{"formula": "InGaZnO4 (R3m) with Sn on 6.25% of the Zn sites (7.7×10²⁰ cm⁻³)", "case": "crystal with Ga and Zn in separate layers, periodic array of neutral dopants, at the undoped r2SCAN lattice, site symmetry 3m", "xc": "r2SCAN meta-GGA", "remark": "not checked against measurements", "mean NN distance dNN of Sn [angstrom]": 2.039, "length of the shortest bond to tin [angstrom]": 2.038, "maximum nearest-neighbour distance of Sn [angstrom]": 2.040, "displacement of the Sn atom from its ideal lattice site [angstrom]": 0.03, "mean undoped-host bond length at the substitution site [angstrom]": 1.987}